DFT results

Na4Mg2SeS3 in Fmm2 by MACE-MPA-0 (machine-learned potential) => bulk modulus B 28 GPa
InNi6Fe in P4/mmm by MACE-MPA-0 (machine-learned potential) => bulk modulus B 174 GPa
ZrTiSi2 in Pmn21 by PET-MAD-S 1.6 (machine-learned potential) => bulk modulus B 132 GPa
Nb2WCN2 in P3m1 by PBE => bulk modulus B 329 GPa
Ga3AlIn4O12 in R3 by MACE-MPA-0 (machine-learned potential) => bulk modulus B 176 GPa
Bi3Y2SbO8Br2 in I4mm by MACE-MPA-0+D3(BJ) (machine-learned potential) => bulk modulus B 85 GPa
Sn3Ge4SiC2 in Cm by MACE-MPA-0 (machine-learned potential) => bulk modulus B 72 GPa
VTiSi4 in F222 by PET-MAD-S 1.6 (machine-learned potential) => bulk modulus B 152 GPa
NbTaGa2O8 in I-42d by PBEsol => bulk modulus B 182 GPa
rock-salt HfN in Fm-3m by SevenNet-l3i5 (machine-learned potential) => bulk modulus B 260 GPa; vs expt.: bulk modulus 260 GPa
Mo3TaTi2 in Cmmm by PBEsol => bulk modulus B 204 GPa
In3AlB2P3Sb3 in P31m by PET-OMat-S (machine-learned potential) => bulk modulus B 63 GPa
cubic SnSrO3 by rigid-ion Morse (force field) => bulk modulus B 155 GPa
IrRu2VO8 in Pm by PET-OMat-S (machine-learned potential) => bulk modulus B 245 GPa
B3 AlAs by PET-OMat-S (machine-learned potential) => bulk modulus B 67 GPa; vs expt.: bulk modulus 78.1 GPa
CdHgSeTe in P3m1 by Stillinger-Weber (force field) => bulk modulus B 47 GPa
Hf2Sn2Se3S5 in Cm by PET-OMAD-S+D3(BJ) (machine-learned potential) => bulk modulus B 44 GPa
Ta2Nb2MoWP6 in Amm2 by SevenNet-0 (machine-learned potential) => bulk modulus B 197 GPa
AlCuNi in P3m1 by EAM (force field) (remark: doubtful: it relaxed to a cell whose proportions differ from the given one's by over 8%) => bulk modulus B 67 GPa
diamond-cubic Ge in Fd-3m by GFN1-xTB (tight binding) => bulk modulus B 69 GPa; vs expt.: bulk modulus 77 GPa (experimental reference value)
ZnCuBe4 in F-43m by PBEsol => bulk modulus B 133 GPa
Zn2Hg3BeS6 in Cm by PBEsol => bulk modulus B 68 GPa
HfLa2BaO6 in P21/c by SevenNet-l3i5+D3(BJ) (machine-learned potential) => bulk modulus B 108 GPa
In2Sc3N5 in C2/m by PBEsol => bulk modulus B 202 GPa
PbSnSi4Ge6 in C2 by PET-OMat-S (machine-learned potential) => bulk modulus B 57 GPa
Ca2SrAsBr3 in P4/mmm by LDA => bulk modulus B 41 GPa
In3ScO6 in R3 by SevenNet-0 (machine-learned potential) => bulk modulus B 156 GPa
Cu3Co in Pm-3m by SevenNet-0 (machine-learned potential) => bulk modulus B 157 GPa
rock-salt CaSe by SevenNet-0 (machine-learned potential) => bulk modulus B 45 GPa; vs expt.: bulk modulus 52 GPa (298 K, isothermal)
In6P2As3Sb in Cm by PBE => bulk modulus B 49 GPa
Hg2ZnTe3 in Imm2 by PBE => bulk modulus B 38 GPa
Sn2Al2WTi in Cc by PET-OMAD-S (machine-learned potential) => bulk modulus B 90 GPa